Computed values

TiAl3 [I4/mmm], S trapped at a vacancy of Ti, S next to 3 Ti and 9 Al, one Al atom moved from its own site to a site of Ti by r2SCAN+rVV10 on rescaled r2SCAN geometries (remark: not checked against measurements) -> binding energy of interstitial sulfur to the vacancy excluding ZPE (positive for attraction) 2.70 eV, vacancy trap binding energy for the sulfur interstitial (attraction positive, r2SCAN ZPVE included) 2.73 eV